Simulation summary

According to r2SCAN+rVV10, YCa<sub>2</sub>Se<sub>3</sub> (P-3m1) has a field gradient Vzz (Ca) of -0.09 ×10²¹ V/m², a field gradient's asymmetry (Ca) of 0.00, a quadrupole coupling size (Ca) of 0.092 MHz, a highest NQR line (Ca) of 0.020 MHz, a field gradient Vzz (Y) of -0.26 ×10²¹ V/m² and a field gradient's asymmetry (Y) of 0.00.
At the r2SCAN level, InPtRhZr (I-4m2) shows a field gradient Vzz (In) of 3.10 ×10²¹ V/m², a field gradient's asymmetry (In) of 0.00, a quadrupole coupling size (In) of 58.0 MHz and a highest NQR line (In) of 9.66 MHz.